First-principles data

crystal  space group  system  functional  result
silicon carbide  Imm2, #44  P = 8 GPa  DFT (r2SCAN)  softest optical mode frequency at q = 0 (negative if unstable) 322.5 cm⁻¹
D019 Fe3Ga  -  (10-10) biaxial strain, ε_∥ = +1.6%, ε_⊥ = 0  PET-OMat-S (machine-learned potential)  softest optical mode frequency at q = 0 (negative if unstable) 117.8 cm⁻¹
Y6MoO12  R-3  -  PET-MAD-S 1.6 (machine-learned potential)  softest optical mode frequency at q = 0 (negative if unstable) 111.0 cm⁻¹
MoRu2Ni  P4/mmm  -  HSE12s  softest optical mode frequency at q = 0 (negative if unstable) 111.0 cm⁻¹
Y2InSbO7  Ama2, #40  -  DFT (PBEsol)  softest optical mode frequency at q = 0 (negative if unstable) 91.46 cm⁻¹; one-third of the trace of the high-frequency dielectric tensor 4.468; n_∞ (orientational average) 2.114
NiWSe4  P2/c  -  hybrid DFT (HSE06)  softest optical mode frequency at q = 0 (negative if unstable) -62.71 cm⁻¹
Ba2SnO4  Pbam  on the lattice of Ba2PtO4  SevenNet-l3i5 (machine-learned potential)  softest optical mode frequency at q = 0 (negative if unstable) 63.82 cm⁻¹
LaRuRh intermetallic  Imma, #74  -  hybrid DFT (HSE06)  softest optical mode frequency at q = 0 (negative if unstable) 86.31 cm⁻¹
SrCaCd intermetallic  P4/nmm, #129  -  DFT (r2SCAN)  softest optical mode frequency at q = 0 (negative if unstable) 57.82 cm⁻¹
Zn2HfO4  C2/m  -0.5% biaxial strain in the (010) plane  DFT (r2SCAN)  softest optical mode frequency at q = 0 (negative if unstable) 83.52 cm⁻¹
Sc6AlGaSi4  C2/m  -1.6% biaxial strain in the (001) plane  PET-OMAD-S (machine-learned potential)  softest optical mode frequency at q = 0 (negative if unstable) 111.1 cm⁻¹
magnesium copper sulfide (MgCu2S2)  P-3m1, #164  -  DFT (r2SCAN)  softest optical mode frequency at q = 0 (negative if unstable) 106.5 cm⁻¹
carbon diselenide  Cmce, #64  P = 1.5 GPa  DFT (LDA)  softest optical mode frequency at q = 0 (negative if unstable) 48.27 cm⁻¹
NaLi3B2F10  C2/m, #12  -  hybrid DFT (HSE06)  softest optical mode frequency at q = 0 (negative if unstable) -93.85 cm⁻¹
Cd2Ge2AsP2Sb  C2, #5  -  DFT (r2SCAN)  softest optical mode frequency at q = 0 (negative if unstable) 50.45 cm⁻¹
MgCd2HgTe4  P-42m  at 1 GPa  HISS  softest optical mode frequency at q = 0 (negative if unstable) 28.97 cm⁻¹